Calculated properties

NaGaTe₂ [C2/m] / r2SCAN / density of states within about 0.4 eV of the Fermi level 0.312 states/eV per atom
YZrB₄ [P6/mmm] / r²SCAN+SOC / density of states within about 0.4 eV of the Fermi level 0.222 states/eV per atom
NbCrN [P4/nmm], P-on-N substitution (PN), substituted fraction x = 1/8 / vdW-DF3-opt1 / density of states within about 0.4 eV of the Fermi level 0.423 states/eV per atom
Ca₅InGa₂ [Fmmm], neutral interstitial Ca (Caᵢ), supercell of 32 atoms / PBEsol / density of states within about 0.4 eV of the Fermi level 0.755 states/eV per atom
TaMoTe₄ [Pmn2₁], freestanding sheet, 2-layer / r²SCAN+D3(BJ) / mean distance to the nearest neighbour 2.760 Å / height between the outermost atoms 10.97 Å / mean spacing of the layers 6.821 Å
ZrTi₂VN₄ [F222], neutral H interstitial defect (Hᵢ), vs. pure elements, 32 atoms/cell / SevenNet-0 (machine-learned potential) / defect formation energy 1.6 eV
Ac₃O₄I [P4/mmm], Te-on-I substitution (TeI), substituted fraction x = 1/4 / PBEsol / net spin moment of the cell 0.997 μB / largest spin moment on one atom 0.412 μB
YTaO₄ [Pmn2₁], (100) face, 7.1 Å thick film / PBEsol / ionization potential 5.7 eV
RuCo₂Ni [P4/mmm] / N12 (remark: doubtful: it includes the strain energy of another functional's geometry) / energy of formation 0.2 eV per atom
HfS₂ [C2/m] / r²SCAN+D3(BJ) / hole mass (harmonic mean over directions) 0.808 m_e / shear modulus (Hill average) 23.24 GPa / Young's modulus (Hill average) 57.89 GPa / Poisson's ratio (Hill average) 0.245
MgCdZnTe₃ [Imm2], (010) face, 11.2 Å thick film / optB86b-vdW (remark: doubtful: it includes the strain energy of another functional's geometry) / surface energy 0.4 J/m²
MgSeO4 [Pnma], Ba substituting for Mg, 1 in 8 / r2SCAN (remark: doubtful: the cell isn't fully relaxed) / substitution energy 0.3 eV
ZrSe [P63/mmc] / r2SCAN / lattice constant a 3.523 Å / lattice constant c 7.433 Å / density 7.074 g/cm³ / mean distance to the nearest neighbour 2.755 Å / mean distance from Se to its 6 nearest neighbours 2.755 Å
MgRhGa [P31m], neutral vacancy on the Ga sublattice (VGa), supercell of 27 atoms / PBEsol / density of states within about 0.4 eV of the Fermi level 0.418 states/eV per atom
Fe₅Si [P4/mmm], As-on-Si substitution (AsSi), substituted fraction x = 1/4 / r2SCAN / density of states within about 0.4 eV of the Fermi level 0.715 states/eV per atom / spin polarisation near the Fermi level -45.63 % / net spin moment of the cell 44.68 μB / largest spin moment on one atom 2.672 μB
ordered In₀.₆Ga₀.₄P [Cm], Cd-on-In substitution (CdIn) (site 1 of 3), substituted fraction x = 1/9 / BEEF-vdW / substitution energy 1.0 eV